CsCdCO3H in P-6m2 by DFT-LDA -> computed minimum direct energy gap 0.436 eV
Nb2V9 in C2/m, pressure: 9 GPa by PET-MAD-S 1.6 (machine-learned potential) -> V/N 13.5 Å^3/atom
C22H14N2 in P2_1/c, pressure: 4 GPa by r²SCAN+rVV10 -> directionally averaged hole effective mass (harmonic mean) 1.634 mₑ
alpha-GeSe, ε_[010] = -1.5%, uniaxial by HSE -> computed bandgap energy 1.30 eV [observed: unstrained GeSe (orthorhombic, Pnma): band gap = 1.16 eV]
IrNi4W in F-43m, -1.5% biaxial strain in (001), no Poisson relaxation by optB88-vdW -> density of electronic states g(E) within roughly 0.2 eV on either side of the Fermi level 1.012 states/eV per atom
CoPd3 in P6_3/mmc by GGA-PBEsol -> V/N 13.8 Å^3/atom
Ag6AlMg8Sn in I4/mmm by HISS -> V/N 19.2 Å^3/atom
C4H6O2 in P2_1/c by evGW0@r²SCAN -> computed minimum direct energy gap 9.303 eV
V7Co in Im-3m by HISS -> density of electronic states g(E) within roughly 0.2 eV on either side of the Fermi level 0.834 states/eV per atom
ordered Mg0.25Cd0.5Hg0.25S in P3m1, cell parameters taken from MgCd2HgSe4 by TM -> computed bandgap energy 0.74 eV
GaGe2Ru3 in P6/mmm by GGA-PBEsol -> lowest q = 0 optical phonon frequency ν_opt (minus sign if imaginary) -117.3 1/cm
FePt3 in I4/mmm, +0.75% biaxial strain in the (001) plane by GGA-PBEsol -> lattice constant a 3.885 Å, unit-cell parameter c 7.631 Å, density 18.48 g/cm³, mean NN distance 2.723 Å, shortest Pt nearest-neighbour distance 2.723 Å, longest Pt bond length in the first coordination shell 2.747 Å [observed: unstrained FePt3 (isoferroplatinum, Pm-3m): density = 18.42 g/cm³ (calculated from X-ray cell)]
Ag2Au5V in I4/mmm by PBEsol+DMFT -> max. long-lived d moment (PM state) 3.056 Bohr magnetons, max. d-shell μ_inst 3.290 Bohr magnetons
C12H10Cl2HgN2O4 in P-1 by HSE06+D3(BJ) -> computed bandgap energy 3.52 eV
Al2Ta2W3 in R-3m by SCAN -> V/N 15.9 Å^3/atom
BeCdMgS4Zn in I-4 by PET-OMAD-S (machine-learned potential) -> elastic constant C44 34.60 GPa, νH 0.325, polycrystalline longitudinal elastic wave velocity vl 5.468 km/s, transverse sound velocity vt of the polycrystalline aggregate 2.781 km/s, θD^el 343.1 K